ferroelectric orthorhombic hafnium(IV) oxide, Y–Zr complex (Y_{Hf}–Zr_{Hf}), charge +1, spin 1, about C1 symmetry, nucleus: O with 2 Hf at 2.02 to 2.12 Å and 1 Y at 2.42 Å, 2.34 Å from the atom with the most spin
functional: HSE06
remark: the electron may be partly the host's own
isotropic hyperfine parameter a for ¹⁷O: -21.1 MHz
axial component of the ¹⁷O hyperfine tensor, (A∥ − A_iso)/2: -29.4 MHz
¹⁷O nuclear quadrupole coupling e²Qq/h: -6.05 MHz
electric field gradient asymmetry parameter: 0.48
atomic spin population (Voronoi partitioning): 0.367 electrons
PAW-sphere s spin population of the atom: 0.008 electrons